Relaxed structures from a DFT study of Zn on C's site in SiC (P63mc)

They can include metastable forms and reference structures, such as a clean host or a free molecule. Learned potentials proposed many of the starting structures, and made any amorphous part.

A periodic cell (C47Si48Zn, charge +4), relaxed in r2SCAN with forces of up to 0.13 eV/Å left:
96
Lattice="0 0 10.0772 9.2335 5.3309 0 0 10.6619 0" pbc="T T T"
Si 3.083 5.346 0.004
Si 6.149 5.326 0
Si 1.549 7.985 0.001
Si 4.604 7.993 0.002
Si 6.151 10.675 0.001
Si 4.632 13.323 0.004
Si 7.685 13.316 0.003
C 1.566 2.681 1.866
C 4.621 2.667 1.888
C 0 5.331 1.893
C 3.082 5.333 1.888
C 6.155 5.33 1.894
C 1.538 7.992 1.885
C 4.614 7.999 1.887
C 7.664 8.012 1.863
C 3.079 10.661 1.892
C 6.152 10.662 1.885
C 7.695 13.322 1.887
C 9.232 15.958 1.864
Si 9.229 7.106 2.037
Si 4.614 4.44 2.511
Si 1.543 4.464 2.494
Si -0.001 7.109 2.511
Si 3.077 7.109 2.501
Si 6.132 7.101 2.496
Si 1.554 9.757 2.492
Si 4.618 9.771 2.511
Si 7.688 9.794 2.493
Si 3.099 12.431 2.494
Si 6.156 12.436 2.501
Si 7.677 15.087 2.496
Zn 0.02 1.78 4.361
C 4.622 4.445 4.409
C 1.542 4.468 4.399
C -0.001 7.104 4.41
C 3.077 7.114 4.397
C 6.131 7.099 4.402
C 1.563 9.758 4.397
C 4.613 9.774 4.409
C 7.693 9.801 4.398
C 3.1 12.427 4.398
C 6.158 12.432 4.396
C 7.675 15.086 4.402
Si 4.568 8.016 5.049
Si 7.687 13.273 5.049
Si 0 5.346 5.059
Si 6.145 5.324 5.06
Si 3.118 5.363 5.051
Si 1.544 7.944 5.053
Si 3.091 10.653 5.059
Si 6.113 10.691 5.052
Si 4.663 13.345 5.051
Si 1.901 2.875 5.201
Si 7.356 8.194 5.184
Si 0.002 10.261 5.188
C 0.002 5.337 6.927
C 3.082 5.336 6.927
C 6.151 5.327 6.929
C 1.542 7.992 6.927
C 4.612 7.996 6.925
C 3.085 10.658 6.927
C 6.154 10.666 6.927
C 4.624 13.327 6.927
C 7.693 13.322 6.925
C 1.545 2.668 6.97
C 7.694 7.999 6.964
C 0.002 10.658 6.965
Si 0.001 3.586 7.567
Si 3.133 3.585 7.595
Si 1.544 6.217 7.571
Si 4.62 6.225 7.571
Si 7.669 6.204 7.566
Si 0.002 8.828 7.589
Si 3.076 8.883 7.57
Si 6.109 8.913 7.587
Si 1.569 11.533 7.567
Si 7.693 11.547 7.571
Si 4.618 11.553 7.571
Si 6.163 14.214 7.571
C 0.001 3.558 9.449
C 7.693 6.217 9.447
C 1.544 11.548 9.449
C 3.099 3.565 9.466
C 1.542 6.215 9.455
C 4.621 6.223 9.456
C 0 8.862 9.46
C 3.075 8.886 9.455
C 6.137 8.895 9.459
C 7.695 11.546 9.455
C 4.615 11.554 9.455
C 6.161 14.216 9.456
Si 1.559 2.676 10.009
Si 7.673 8.008 10.008
Si -0.001 10.637 10.008
Si 0.001 5.34 10.076
Si 3.087 10.657 10.076
